| crystal | space group | case | method | remark | result | experimental value |
|---|---|---|---|---|---|---|
| LaCeCd$_{2}$As$_{2}$O$_{2}$ | No. 99 | - | r2SCAN | - | As 4p orbital occupancy per atom 4.3; arsenic 4p band centre (filled states only, valence band top at zero) -2.95 eV; O 2p orbital occupancy per atom 4.7; oxygen 2p band centre (filled states only, valence band top at zero) -4.52 eV | - |
| MgNi$_{3}$ | No. 166 | - | r2SCAN + spin-orbit coupling | - | magnetocrystalline anisotropy energy per unit volume 0.47 MJ/m³; magnetocrystalline anisotropy energy 0.049 meV per magnetic atom; anisotropy field 4.3 T; magnetic hardness parameter 2.77; upper bound on (BH)_max 15 kJ/m³ | - |
| C26H28O4 | P-1 | - | r2SCAN+rVV10 shifted to the HSE06 gap | - | Abbe number 9.7 | - |
| PuNF | No. 166 | - | HSE06 | - | calculated band-gap energy 1.56 eV | - |
| Cu$_{2}$AuZn$_{3}$ | No. 65 | - | r2SCAN | - | magnitude of e²qQ/h at the Au site 121 MHz; frequency of the uppermost Au NQR line 60.5 MHz | - |
| Cu$_{2}$ZrSeS$_{2}$ | No. 12 | hole transport | HSE06 + spin-orbit coupling | - | maximum PF/τ at 300 K 8.9 ×10¹⁰ W/(m K² s) | - |
| Ti$_{3}$TaFe$_{8}$ | No. 160 | - | r2SCAN + spin-orbit coupling | - | m$_{orb}$(Ta) for M ∥ c 0.007 μB; μ$_{orb}$ of Ta (spins ∥ a) -0.002 μB | - |
| chalcopyrite AgInSe2 | I-42d | on the r2SCAN+rVV10 structure | r2SCAN+rVV10 with independent particles and G0W0's gap, where absorption reaches 1 per μm | - | calculated E$_{g}$,opt 1.16 eV | band gap = 1.18 eV |
| FeMo$_{2}$O$_{8}$(O$_{2}$) | No. 2 | - | r2SCAN+rVV10 | - | Fe 3d orbital occupancy per atom 5.7; iron 3d band centre (filled states only, valence band top at zero) -3.88 eV; Mo 4d orbital occupancy per atom 3.3; molybdenum 4d band centre (filled states only, valence band top at zero) -4.22 eV; O 2p orbital occupancy per atom 4.5; oxygen 2p band centre (filled states only, valence band top at zero) -2.95 eV | - |
| CsAu$_{3}$S$_{2}$ | No. 164 | - | r2SCAN+rVV10 | - | Au-site V$_{zz}$ -47.0 ×10²¹ V/m²; (V$_{xx}$ − V$_{yy}$)/V$_{zz}$ at the Au site 0.14 | - |
| rhombohedral LaAlO3 | R-3c | Ca on La's site next to a vacancy of O | r2SCAN | a level of Ca_La–v_O may be missing | (+/0) donor level above the valence band 3.01 eV; (0/-) acceptor level above the valence band 3.40 eV | - |
| Y$_{8}$CuGa$_{2}$ | No. 12 | - | r2SCAN | - | volume 27.0 Å^3/atom | - |
| Li4WO5 | P-1 | Ta on W's site, in the growth that favours it most | r2SCAN with HSE06 band edges | - | formation energy (E$_{F}$ = E$_{g}$/2) 0.18 eV | - |
| Ru(0001) on α-cristobalite-type SiO$_{2}$(111) | - | - | r2SCAN+rVV10 with HSE06 band edges | - | Schottky barrier to the conduction band 4.62 eV | - |
| Ag$_{2}$PbCuF$_{8}$ | No. 2 | - | r2SCAN shifted to the HSE06 gap | - | absorption coefficient at 589 nm from direct transitions 37 per μm | - |
| spinel Yb$_{2}$CdS$_{4}$ | - | at the r2SCAN geometry | r2SCAN+U, with Yb³⁺ and U = 5 eV | - | calculated band-gap energy 1.05 eV | optical gap = 2.5 eV (spinel, approximate, optical absorption) |
| ScTi$_{2}$In$_{4}$ | No. 139 | - | r2SCAN + spin-orbit coupling | - | magnetocrystalline anisotropy energy per unit volume 0.10 MJ/m³; magnetocrystalline anisotropy energy 0.046 meV per magnetic atom | - |
| glassy Bi$_{2}$O$_{3}$-La$_{2}$O$_{3}$ (molar ratio 59:41) | - | - | r2SCAN | a learned potential made the glass | low-frequency dielectric constant 23.707 | - |
| Fe3IrSi4 | R3 | - | r2SCAN + spin-orbit coupling | - | orbital moment μ$_{L}$ of Fe for spins parallel to [1 0.83 −0.10] 0.025 μB; orbital moment μ$_{L}$ of Ir for spins parallel to [1 0.83 −0.10] 0.009 μB; orbital moment μ$_{L}$ of Fe for spins parallel to [0.04 0.39 1] 0.021 μB; orbital moment μ$_{L}$ of Ir for spins parallel to [0.04 0.39 1] 0.009 μB | - |
| TiV2Pt | P42/mmc | - | r2SCAN | - | (V$_{xx}$ − V$_{yy}$)/V$_{zz}$ at the V site 0.43 | - |
| 4H-SiC | - | P substitutional on C, site 2a: 0 0 0.19 | HSE06 | further charges may be stable | (+/0) donor level above the valence band 3.09 eV | SiC (4H, P63mc): defect level below the conduction band = 93 meV (for P, 300 K, donor, cubic site) |
| 2-MnP$_{4}$ | No. 2 | hole transport | HSE06 + spin-orbit coupling | - | thermoelectric power at 300 K and a carrier density of 1e+18 cm⁻³ 622 μV/K; thermoelectric power at 300 K and a carrier density of 1e+19 cm⁻³ 425 μV/K; thermoelectric power at 300 K and a carrier density of 1e+20 cm⁻³ 242 μV/K; thermoelectric power at 300 K and a carrier density of 1e+21 cm⁻³ 100 μV/K | - |
| SrCuAs | No. 194 | Cu interstitial | HSE06 | further charges may be stable | (+/-) transition level above the valence band 0.26 eV; (+/-) transition level below the conduction band 0.28 eV | - |
| Sr2YSbO6 | P21/c | Mn on Sb's site | r2SCAN with HSE06 band edges | - | (2+/+) double donor level above the valence band 0.03 eV; (2+/+) double donor level below the conduction band 5.74 eV; (+/0) donor level above the valence band 0.94 eV; (+/0) donor level below the conduction band 4.83 eV | - |
| Y$_{2}$Ir$_{4}$GaSn$_{3}$ | No. 115 | - | r2SCAN | - | C$_{44}$ 6.5 GPa | - |
| Ni$_{2}$FeSe$_{4}$ | No. 12 | - | r2SCAN | - | mean spins by Hirshfeld partitioning (Fe) 3.28 μB | - |
| La8Ru3Ir | Cm | 193Ir Mössbauer spectrum | r2SCAN | - | nuclear quadrupole splitting of Ir 1.95 mm/s; Ir-site V$_{zz}$ 11.8 ×10²¹ V/m²; (V$_{xx}$ − V$_{yy}$)/V$_{zz}$ at the Ir site 0.64 | - |
| Ba$_{2}$LaNbO$_{6}$ | No. 12 | antisite Ba on the La sublattice | r2SCAN with HSE06 band edges | - | no. of unpaired electrons for defect charge 0 1; no. of unpaired electrons for defect charge -1 0.00 | - |
| CdZnTe$_{2}$ | No. 8 | - | r2SCAN+rVV10 | - | u$_{rms}$(Cd) along a at 298 K 0.150 Å; root-mean-square displacement of cadmium atoms along b at 298 K 0.153 Å; root-mean-square displacement of cadmium along the c axis at 298 K 0.148 Å; u$_{rms}$(Zn) along a at 298 K 0.134 Å; root-mean-square displacement of zinc atoms along b at 298 K 0.137 Å; root-mean-square displacement of zinc along the c axis at 298 K 0.140 Å | - |
| Ba$_{3}$BiHf$_{2}$O$_{9}$ | No. 164 | - | HSE06 | - | calculated band-gap energy 1.27 eV | - |
| Fe$_{3}$Ga$_{2}$ | No. 12 | - | r2SCAN | - | worst-axis ρ$_{0λ}$ 11.6 ×10⁻¹⁶ Ω m²; degree of spin polarization of the current 71 % | - |
| MgH$_{4}$C$_{4}$O$_{6}$ | No. 15 | conduction electrons | r2SCAN + spin-orbit coupling | - | thermoelectric power at 300 K and a carrier density of 1e+21 cm⁻³ -138 μV/K | - |